DFT results

DFT (PBEsol) run on Ni6In2N (Fm-3m) finished: K0 = 182 GPa
PET-MAD-S 1.6 (machine-learned potential) run on PbZn5S4Te2 (Cm, monoclinic) finished: K0 = 48 GPa
DFT (PBEsol) run on Sr3ZnO (Pm-3m, cubic) finished: K0 = 38 GPa
rVV10 run on magnesium molybdate (Cmcm, orthorhombic) finished: K0 = 63 GPa
SevenNet-0+D3(BJ) (machine-learned potential) run on CaZnOTe (P63mc) finished: K0 = 58 GPa
DFT (PBEsol) run on AgCdAsO4 (I-4, tetragonal) finished: K0 = 37 GPa
DFT (PBEsol) run on Mg2GeSn (I4/mmm, tetragonal) finished: K0 = 55 GPa
PET-MAD-S 1.6+D3(BJ) (machine-learned potential) run on RbAu3S2 (P-3m1) finished: K0 = 18 GPa
DFT (PBEsol) run on ScIn2N3 (Immm, orthorhombic) finished: K0 = 189 GPa
PET-OMAD-S (machine-learned potential) run on Cd2AsBr (I-42d, tetragonal) finished: K0 = 34 GPa
hybrid DFT (HSE06) run on YRuGe3 (I4mm, tetragonal) finished: K0 = 115 GPa
DFT (PBEsol) run on CrMoNi8 (P4/m, tetragonal) finished: K0 = 252 GPa
hybrid DFT (HSE06) run on ZrRuN (P4/nmm, tetragonal) finished: K0 = 272 GPa
PET-OMat-S (machine-learned potential) run on ScHfSn (P4/nmm, tetragonal) finished: K0 = 77 GPa
DFT (PBEsol) run on GeSi3 (P2/m, monoclinic) finished: K0 = 88 GPa
DFT (PBEsol) run on Ba2Cu3O5 (Cmmm, orthorhombic) finished: K0 = 105 GPa